Calculations on CaNi2Sb2 (I4/mmm) with DFT-r2SCAN yield a resistivity times mean free path along worst axis of 15.6 ×10⁻¹⁶ Ω m².
Calculations on Y3PdTe2 (C2/m) with r2SCAN+rVV10 (remark: metallic, and in good metals electrons carry most of the heat) yield a bulk over shear modulus of 2.21, a longitudinal sound speed of 3.99 km/s, a transverse sound speed of 2.12 km/s, a mean sound speed of 2.37 km/s, a Debye temperature of 233 K and a minimum lattice thermal conductivity of 0.50 W/(m K).